DFT results

Experimentally, InN (P63mc) has a zone-centre LO phonon of 586 cm⁻¹ (wurtzite, 300 K, A1, Raman scattering). We ran HSE06 on w-indium(III) nitride and found that its highest zone-center phonon frequency with LO-TO splitting is 611 cm^-1. Experiment gives RbCl (Fm-3m) a zone-centre LO phonon of 173 cm⁻¹ (NaCl structure, 80 K, inelastic neutron scattering). When rocksalt rubidium chloride is calculated with r2SCAN+D3, the highest zone-center phonon frequency with LO-TO splitting is 178 cm^-1 and the LO(Γ) frequency is 178 cm^-1. When potassium triniobate (space group Cmcm, No. 63) is calculated with r²SCAN, the highest zone-center phonon frequency with LO-TO splitting is 1002 cm^-1. As measured, ZnS (F-43m) has a zone-centre LO phonon of 350 cm⁻¹ (sphalerite, 298 K, natural grains in sulfide ore, Raman). When zincblende zinc(II) sulfide (space group F-43m, No. 216) is calculated with HSE06+D3, the highest zone-center phonon frequency with LO-TO splitting is 359 cm^-1 and the LO(Γ) frequency is 359 cm^-1. When chromium(III) bromide (space group R-3, No. 148) is calculated with PBE+U, the highest zone-center phonon frequency with LO-TO splitting is 295 cm^-1. When cubic perovskite strontium titanium oxide is calculated with r2SCAN+rVV10, the highest zone-center phonon frequency with LO-TO splitting is 785 cm^-1. When ZrSnS<sub>3</sub> (space group Pnma, No. 62) is calculated with HSE06, the highest zone-center phonon frequency with LO-TO splitting is 342 cm^-1. When cubic BaZrO3 (space group Pm-3m) is calculated with PBEsol, harmonic, on the crystal relaxed again in that, the highest zone-center phonon frequency with LO-TO splitting is 691 cm^-1. We ran PBE+D3 on URu₂Si₂ (space group #139) (remark: the same as without the splitting, since it is a metal in PBE+D3) and found that its highest zone-center phonon frequency with LO-TO splitting is 470 cm^-1. When titanium aluminium carbide 312 MAX phase is calculated with RPBE (remark: the same as without the splitting, since it is a metal in RPBE), the highest zone-center phonon frequency with LO-TO splitting is 643 cm^-1. When AlB2-type magnesium diboride is calculated with vdW-DF3-opt2 (remark: the same as without the splitting, since it is a metal in vdW-DF3-opt2), the highest zone-center phonon frequency with LO-TO splitting is 685 cm^-1. We ran revPBE on olivine-type lithium nickel phosphate and found that its highest zone-center phonon frequency with LO-TO splitting is 1093 cm^-1. Measurements on AgF (Fm-3m) find a zone-centre LO phonon of 9.6 THz (NaCl structure). We ran revPBE on rocksalt silver monofluoride (remark: the same as without the splitting, since it is a metal in revPBE) and found that its highest zone-center phonon frequency with LO-TO splitting is 133 cm^-1. When Mg<sub>3</sub>Al<sub>2</sub>Si<sub>3</sub>O<sub>12</sub> (space group Ia-3d, No. 230) is calculated with r2SCAN+rVV10, the highest zone-center phonon frequency with LO-TO splitting is 1072 cm^-1. Experimentally, LiH (Fm-3m) has a zone-centre LO phonon of 1120 cm⁻¹ (NaCl type, infrared reflectivity oscillator fit). When lithium hydride (space group Fm-3m, No. 225) is calculated with PBEsol, the highest zone-center phonon frequency with LO-TO splitting is 1080 cm^-1 and the LO(Γ) frequency is 1080 cm^-1. When Ta2AlC MAX phase (space group P63/mmc) is calculated with revTPSS (remark: the same as without the splitting, since it is a metal in revTPSS), the highest zone-center phonon frequency with LO-TO splitting is 685 cm^-1. When gurimite (barium orthovanadate) is calculated with r²SCAN, the highest zone-center phonon frequency with LO-TO splitting is 936 cm^-1. When rutile manganese difluoride is calculated with PBE+U, the highest zone-center phonon frequency with LO-TO splitting is 456 cm^-1. When Li2GeO3 (space group Cmc21) is calculated with HSEsol, the highest zone-center phonon frequency with LO-TO splitting is 927 cm^-1. We ran OFR2 on Be (space group P63/mmc) (remark: the same as without the splitting, since it has no polar mode) and found that its highest zone-center phonon frequency with LO-TO splitting is 707 cm^-1. We ran vdW-DF3-opt2 on V<sub>2</sub>GeC MAX phase (remark: the same as without the splitting, since it is a metal in vdW-DF3-opt2) and found that its highest zone-center phonon frequency with LO-TO splitting is 683 cm^-1. As measured, EuTe (phase not stated) has a zone-centre LO phonon of 145 cm⁻¹ (1.8 K, resonant Raman scattering). When rock-salt EuTe (space group Fm-3m) is calculated with r²SCAN (remark: the same as without the splitting, since it is a metal in r²SCAN), the highest zone-center phonon frequency with LO-TO splitting is 110 cm^-1. When wolframite-type magnesium tungsten oxide is calculated with BLYP, the highest zone-center phonon frequency with LO-TO splitting is 866 cm^-1. We ran r2SCAN+D4 on alpha-molybdic oxide and found that its highest zone-center phonon frequency with LO-TO splitting is 1064 cm^-1.